Relaxed structures from a DFT study of one Ca atom on free-standing monolayer 1H-MoTe2 with one Mo vacancy

They can include metastable forms and reference structures, such as a clean host or a free molecule. Learned potentials proposed many of the starting structures, and made any amorphous part.

A slab (CaMo20Te42), relaxed in r2SCAN+rVV10:
63
Lattice="15.928 3.0653 0 -10.6187 12.2614 0 0 0 18" pbc="T T F"
Te 3.351 14.194 6.168
Te 10.537 2.03 6.261
Te 8.851 5.111 6.345
Te 12.436 5.127 6.334
Te -0.013 8.137 6.346
Te 3.549 8.177 6.343
Te 7.093 8.175 6.338
Te 10.633 8.175 6.334
Te -1.795 11.227 6.326
Te 1.724 11.18 6.256
Te 5.351 11.266 6.329
Te 7.029 2.046 6.353
Te -1.759 5.115 6.37
Te 1.763 5.074 6.398
Te 5.302 5.096 6.37
Te -7.069 8.182 6.366
Te -3.561 8.189 6.352
Te -5.362 11.256 6.389
Te 3.49 2.025 6.469
Te -0.003 1.829 6.746
Te -9.041 11.343 6.731
Mo 12.269 3.048 8.046
Mo 8.824 3.046 8.126
Mo -3.549 6.149 8.146
Mo 7.081 6.14 8.143
Mo 10.641 6.13 8.13
Mo -1.771 9.19 8.134
Mo 1.748 9.192 8.123
Mo 5.331 9.217 8.13
Mo 8.871 9.178 8.141
Mo 3.472 12.161 8.05
Mo -3.534 12.262 8.145
Mo 0.01 12.263 8.085
Mo 5.304 3.072 8.202
Mo -1.8 3.151 8.216
Mo 0.004 6.126 8.188
Mo 3.545 6.154 8.157
Mo -5.314 9.209 8.181
Mo 7.135 12.194 8.211
Mo 1.831 3.154 8.306
Mo -6.984 12.281 8.302
Te 3.615 14.347 9.597
Te 12.381 5.045 9.917
Te 8.859 5.103 9.917
Te -3.526 8.183 9.949
Te -0.003 8.197 9.947
Te 3.548 8.216 9.925
Te 7.085 8.184 9.935
Te 10.632 8.153 9.94
Te -1.737 11.244 9.911
Te 1.748 11.239 9.907
Te 5.258 11.265 9.92
Te -0.014 14.283 9.905
Te 7.099 2.038 9.958
Te 5.324 5.145 9.959
Te -1.799 5.179 9.999
Te 1.805 5.225 10.031
Te -5.202 11.221 10.02
Te 8.897 11.18 9.991
Te 3.584 2.076 10.069
Te 0 2.35 10.205
Te -8.594 11.094 10.193
Ca 5.203 15.267 11.832

A slab (CaMo20Te42), relaxed in r2SCAN+rVV10:
63
Lattice="15.928 3.0653 0 -10.6187 12.2614 0 0 0 18" pbc="T T F"
Te -0.048 2.174 6.199
Te 12.346 5.112 6.2
Te -1.796 5.193 6.207
Te 1.772 5.17 6.211
Te -0.034 14.291 6.237
Te 7.051 2.036 6.278
Te 5.285 5.11 6.286
Te 8.814 5.103 6.269
Te -7.071 8.185 6.332
Te -3.555 8.205 6.287
Te -0.001 8.2 6.276
Te 3.552 8.206 6.302
Te 7.072 8.193 6.293
Te 10.613 8.19 6.263
Te -5.313 11.216 6.316
Te -1.768 11.253 6.29
Te 1.778 11.258 6.255
Te 3.505 1.962 6.372
Te 5.349 11.29 6.382
Te 3.585 14.356 6.391
Te -8.992 11.293 6.659
Mo 12.297 3.093 8.033
Mo -1.873 3.168 7.981
Mo 1.726 3.203 8.029
Mo -0.004 6.127 8.048
Mo 10.611 6.127 8.035
Mo 8.835 3.046 8.065
Mo 5.328 3.085 8.092
Mo 3.507 6.138 8.08
Mo 7.06 6.142 8.076
Mo -3.535 6.152 8.064
Mo -5.286 9.188 8.14
Mo -1.772 9.201 8.077
Mo 1.758 9.224 8.079
Mo 5.321 9.195 8.118
Mo 8.872 9.174 8.092
Mo 3.47 12.208 8.132
Mo -3.533 12.265 8.094
Mo 0.025 12.277 8.072
Mo -6.974 12.145 8.206
Mo 7.176 12.175 8.226
Te -0.108 1.888 9.569
Te 3.518 2.076 9.814
Te 8.848 5.108 9.844
Te 12.373 5.124 9.824
Te 3.553 14.333 9.777
Te 10.616 2.049 9.876
Te 7.089 2.052 9.885
Te -1.771 5.114 9.853
Te 1.731 5.14 9.895
Te 5.299 5.136 9.875
Te 10.645 8.142 9.86
Te -3.499 8.156 9.897
Te -0.005 8.169 9.857
Te 3.52 8.179 9.879
Te 7.092 8.163 9.894
Te -1.742 11.248 9.868
Te 1.725 11.228 9.926
Te 5.284 11.223 9.934
Te -6.982 8.069 9.972
Te -5.193 11.202 9.977
Te -8.616 11.023 10.211
Ca 1.534 1.092 11.801

A slab (CaMo20Te42), relaxed in r2SCAN+rVV10:
63
Lattice="15.928 3.0653 0 -10.6187 12.2614 0 0 0 18" pbc="T T F"
Te -1.771 5.202 6.211
Te -0.114 14.263 6.202
Te 7.035 2.028 6.329
Te 1.743 5.107 6.279
Te 5.271 5.094 6.333
Te 8.814 5.093 6.302
Te 12.368 5.122 6.326
Te -7.031 8.167 6.342
Te -3.535 8.187 6.344
Te 0.024 8.184 6.334
Te 3.552 8.19 6.319
Te 7.091 8.174 6.332
Te 10.631 8.186 6.316
Te -1.764 11.231 6.317
Te 1.754 11.254 6.265
Te 3.515 1.974 6.369
Te -5.289 11.217 6.357
Te 5.374 11.29 6.407
Te 3.463 14.374 6.355
Te -0.098 1.964 6.51
Te -8.881 11.263 6.647
Mo 8.835 3.036 8.103
Mo 12.127 2.999 8.056
Mo 1.813 3.147 8.126
Mo 5.28 3.053 8.133
Mo -1.838 3.309 8.082
Mo -3.496 6.125 8.118
Mo -0.021 6.104 8.108
Mo 3.486 6.141 8.114
Mo 7.064 6.116 8.112
Mo 10.572 6.139 8.09
Mo -1.749 9.201 8.121
Mo 1.793 9.235 8.116
Mo 5.32 9.159 8.132
Mo 8.884 9.19 8.134
Mo -3.507 12.244 8.131
Mo 3.444 12.221 8.099
Mo 0.005 12.289 8.101
Mo -5.286 9.182 8.175
Mo -6.946 12.224 8.227
Mo 7.252 12.194 8.224
Te -0.07 1.928 9.621
Te 3.591 14.505 9.569
Te 12.372 5.11 9.821
Te 7.065 2.044 9.914
Te 1.736 5.127 9.946
Te 5.279 5.114 9.901
Te 8.834 5.091 9.896
Te 7.1 8.142 9.917
Te 10.649 8.148 9.909
Te -3.489 8.158 9.93
Te 0.028 8.175 9.894
Te 3.53 8.165 9.918
Te -1.732 11.237 9.914
Te 5.312 11.216 9.869
Te 1.743 11.268 9.943
Te 3.528 2.06 9.954
Te -1.756 5.163 9.995
Te -6.973 8.088 10.017
Te -5.183 11.212 9.999
Te -0.07 14.281 9.967
Te -8.566 11.148 10.186
Ca 5.137 13.446 11.798

A slab (CaMo20Te42), relaxed in r2SCAN+rVV10:
63
Lattice="15.928 3.0653 0 -10.6187 12.2614 0 0 0 18" pbc="T T F"
Te 0.006 2.291 7.137
Te -8.649 11.121 7.106
Te 3.317 14.17 7.134
Te -0.114 14.27 7.145
Te 3.509 2.034 7.23
Te 7.045 2.049 7.207
Te 5.304 5.123 7.201
Te 8.851 5.104 7.202
Te -1.788 5.206 7.156
Te 1.791 5.211 7.175
Te -7.017 8.109 7.172
Te 10.642 8.14 7.198
Te -3.539 8.18 7.203
Te -0.01 8.184 7.196
Te 3.553 8.211 7.196
Te 7.089 8.173 7.211
Te -5.246 11.219 7.178
Te -1.777 11.231 7.199
Te 1.695 11.188 7.167
Te 5.317 11.279 7.235
Te 12.448 5.059 7.264
Mo 12.205 2.929 9.001
Mo 5.287 3.085 9.001
Mo 8.83 3.056 9.001
Mo 1.8 3.232 9.001
Mo -1.75 3.258 9.001
Mo -3.537 6.139 9.001
Mo 7.082 6.12 9.001
Mo 10.623 6.107 9.001
Mo -0.016 6.156 9.001
Mo 3.551 6.184 9.001
Mo -5.304 9.188 9.001
Mo -1.771 9.197 9.001
Mo 1.75 9.188 9.001
Mo 5.319 9.211 9.001
Mo 8.891 9.167 9.001
Mo 3.409 12.147 9.001
Mo -6.957 12.214 9.001
Mo 7.209 12.177 9.001
Mo -3.527 12.255 9.001
Mo -0.026 12.271 9.001
Ca 5.323 15.307 8.998
Te 12.448 5.059 10.738
Te 3.509 2.034 10.771
Te 7.045 2.049 10.795
Te 5.304 5.123 10.8
Te 8.851 5.104 10.8
Te -1.788 5.206 10.847
Te 1.791 5.211 10.826
Te -7.017 8.109 10.83
Te 10.642 8.14 10.804
Te -3.539 8.18 10.799
Te -0.01 8.184 10.806
Te 3.553 8.211 10.806
Te 7.088 8.173 10.791
Te -5.247 11.219 10.824
Te -1.777 11.231 10.803
Te 1.695 11.188 10.834
Te 5.317 11.279 10.766
Te 0.006 2.289 10.862
Te -8.651 11.123 10.894
Te 3.32 14.171 10.866
Te -0.114 14.27 10.857

A slab (Mo20Te42), relaxed in r2SCAN+rVV10:
62
Lattice="15.928 3.0653 0 -10.6187 12.2614 0 0 0 18" pbc="T T F"
Te -1.777 5.173 7.15
Te -7.025 8.134 7.146
Te 1.731 11.234 7.136
Te -0.028 14.279 7.142
Te 3.512 2.034 7.205
Te 7.058 2.04 7.208
Te 1.754 5.145 7.171
Te 5.289 5.112 7.213
Te 8.845 5.088 7.21
Te 12.394 5.117 7.212
Te -3.542 8.186 7.209
Te 0 8.183 7.211
Te 3.533 8.191 7.204
Te 7.091 8.165 7.21
Te 10.63 8.163 7.203
Te -5.296 11.218 7.171
Te -1.767 11.25 7.217
Te 5.323 11.235 7.217
Te -0.039 2.068 7.331
Te -8.865 11.195 7.336
Te 3.662 14.369 7.486
Mo 8.856 3.027 9
Mo 5.285 3.06 9
Mo 12.215 3.06 9
Mo -1.833 3.229 9
Mo 1.804 3.165 9
Mo -3.528 6.14 9
Mo -0.014 6.12 9
Mo 7.078 6.119 9
Mo 10.611 6.125 9
Mo 3.505 6.152 9
Mo -5.332 9.195 9
Mo -1.77 9.201 9
Mo 1.761 9.233 9
Mo 5.315 9.181 9
Mo 8.877 9.201 9
Mo 3.441 12.109 9
Mo 7.199 12.123 9
Mo -6.988 12.246 9
Mo -3.557 12.253 9
Mo 0.035 12.286 9
Te 3.662 14.369 10.514
Te -0.04 2.069 10.67
Te -8.866 11.196 10.663
Te 3.512 2.034 10.796
Te 7.058 2.04 10.793
Te 1.754 5.145 10.83
Te 5.289 5.112 10.788
Te 8.845 5.088 10.791
Te 12.394 5.117 10.789
Te -3.542 8.186 10.792
Te 0 8.183 10.789
Te 3.533 8.191 10.796
Te 7.091 8.165 10.791
Te 10.63 8.163 10.797
Te -5.296 11.218 10.83
Te -1.767 11.25 10.783
Te 5.323 11.235 10.782
Te -1.777 5.173 10.851
Te -7.026 8.135 10.854
Te 1.731 11.234 10.864
Te -0.028 14.279 10.858
